{"compound": "K2AuCoO4", "space_group": "Pm", "system": "Mn substituting for Co, 1 in 4", "method": "DFT-PBEsol", "computed gap between filled and empty levels [eV]": 0.267}
{"compound": "CaC2-type barium dioxide", "system": "Be dopant on an O site (Be_O), 1 of 32 replaced", "method": "DD-r2SCANH", "computed gap between filled and empty levels [eV]": 3.049}
{"compound": "Pb2SeS", "space_group": "P4/mmm", "system": "under +0.75% of biaxial strain in the (001) plane", "method": "DFT-PBEsol", "computed gap between filled and empty levels [eV]": 0.130}
{"compound": "CdInSbS", "space_group": "R3m", "method": "rev-vdW-DF2", "computed gap between filled and empty levels [eV]": 0.000}
{"compound": "SrInP", "space_group": "P3m1", "system": "neutral P vacancy, 27-atom cell", "method": "DFT-PBEsol", "computed gap between filled and empty levels [eV]": 0.000}
{"compound": "orthorhombic discandium trisulfide (Sc₂S₃)", "space_group": "Fddd, orthorhombic", "system": "Ru dopant on a Sc site (Ru_Sc) (site 2 of 2), 1 of 16 replaced", "method": "DFT-HSE06", "computed gap between filled and empty levels [eV]": 1.465, "net spin moment of the cell [μB]": 1, "largest spin moment on one atom [μB]": 0.839}
{"compound": "monoclinic AgNCO", "space_group": "P2₁/m, monoclinic", "system": "Br dopant on a C site (Br_C), 1 of 8 replaced", "method": "PBE0-1/3", "computed gap between filled and empty levels [eV]": 2.831, "net spin moment of the cell [μB]": 1, "largest spin moment on one atom [μB]": 0.430}
{"compound": "triclinic Li₄MoO₅", "space_group": "P1̄, triclinic", "system": "Br dopant on an O site (Br_O) (site 2 of 5), 1 of 20 replaced", "method": "DFT-HSE06", "computed gap between filled and empty levels [eV]": 2.298, "net spin moment of the cell [μB]": 1}
{"compound": "monoclinic Ac₂CoSnO₆", "space_group": "C2/m, monoclinic", "system": "Cu dopant on a Co site (Cu_Co), 1 of 4 replaced", "method": "DFT-HSE06", "remark": "not the ground state", "computed gap between filled and empty levels [eV]": 2.788, "net spin moment of the cell [μB]": 10, "largest spin moment on one atom [μB]": 2.695}
{"compound": "Ba3Mg2Cu2Sb4", "space_group": "P-3m1", "system": "neutral Ba vacancy (9-fold site), 44-atom cell", "method": "DFT-HSE06", "computed gap between filled and empty levels [eV]": 0.000, "largest spin moment on one atom [μB]": 0.010}
{"compound": "monoclinic Sr₄GeTeI₂", "space_group": "P2/m, monoclinic", "method": "vdW-DF3-opt2", "computed gap between filled and empty levels [eV]": 0.195}
{"compound": "tetragonal Ge₄Si₃", "space_group": "I4̄m2, tetragonal", "system": "neutral missing Si atom (V_Si) (site 3 of 3), 28-atom host supercell", "method": "DFT-HSE06", "computed gap between filled and empty levels [eV]": 0.000}
{"compound": "Sc4CSn2", "space_group": "I4/mmm", "method": "DFT-HSE06", "computed gap between filled and empty levels [eV]": 0.000}
{"compound": "2H-MoSe2", "space_group": "P63/mmc", "system": "Ca substituting for Mo, 25% Ca", "method": "HSE06+D3(BJ)", "remark": "doubtful: the step to a band edge, which was taken from another method's bands, may not hold here", "computed gap between filled and empty levels [eV]": 0.000}
{"compound": "triclinic Cs₆Li₉S₂Br₁₃", "space_group": "P1, triclinic", "system": "dopants far apart", "method": "HISS", "computed gap between filled and empty levels [eV]": 2.950, "net spin moment of the cell [μB]": 2, "largest spin moment on one atom [μB]": 0.598}
{"compound": "Mg2Si", "space_group": "Fm-3m", "system": "Ni substituting for Mg, 1 in 16", "method": "DFT-HSE06", "remark": "doubtful: the moment doesn't fit the electron count, so bands are partly filled on this k-mesh", "computed gap between filled and empty levels [eV]": 0.000, "net spin moment of the cell [μB]": 0.750, "largest spin moment on one atom [μB]": 0.301}